Computed values

Within r²SCAN, the (11-21) surface plane of tungsten digermanide (WGe2) (P6_222) is found to have a surface energy of 1.1 J/m².
An isolated Bi solute atom in NiPdSi2 (Pmc2_1) was studied in r²SCAN, where its heat of solution of Bi equals 2.16 eV, its heat of solution of Bi at saturation equals 2.16 eV and its change of volume by one atom of Bi equals 14.2 Å³.
the LuNi2Ge2 (104) surface (I4/mmm) (nonmagnetic calculation) was studied in r²SCAN, where its surface energy equals 1.3 J/m².
Mn15SnO4F24 (Cm) was studied in r²SCAN+U, where its density equals 4.47 g/cm³ and its energy above competing phases equals 39 meV/atom.
the Mg2RhCu3 (02-21) surface (R-3m) was studied in r²SCAN+rVV10, where its surface energy equals 1.7 J/m².
Within r²SCAN, the (001) surface of Ni2Ge3O8 (C2/m) is found to have a surface energy of 0.6 J/m².
Within HSE, Zn8Sc15SbO32 (R-3m) is found to have a volume of 12 Å³ per atom.
Within r²SCAN, Ge3Te4 (R-3m) is found to have a bulk modulus of 30 GPa.